When the aqueous equilibrium [B(HO2)(OH)3]⁻ ⇌ [B(O2)(OH)3]²⁻ + H⁺ (ligand, in any protonation state: peroxide) is calculated with DLPNO-CCSD(T)/CBS//B3LYP-D4 plus ωB97M-V/SMD solvation with no outer waters and a literature proton hydration energy (remark: the same calculation in ωB97M-V/SMD missed its lab check; the method's mean absolute error on like measurements is 4.4 log units), the pKa at 25 °C is 25.2.
When the reaction [TeOF5]⁻ + H2O ⇌ [TeOF5(OH)]²⁻ + H⁺ in aqueous solution is calculated with LC-ωPBE-D3(BJ)/SMD//B3LYP-D4 with no outer waters and a literature proton hydration energy (remark: the same calculation in ωB97M-V/SMD missed its lab check; the method's mean absolute error on like measurements is 4.1 log units), the pKa at 25 °C is 18.5.